Calculated properties

monoclinic RuCo4Pd3 [Cm, #8] was studied in PBEsol, where its ⟨dNN⟩ (Pd site, 12-fold coordination) equals 2.623 Å.